Simulation summary

HSE06 predicts that Sr27O26 (space group Fm-3m) has a ΔHf of -2.7 eV/atom.
r²SCAN gives Cu2SiS3 (space group P31) a ΔHf of -0.6 eV/atom.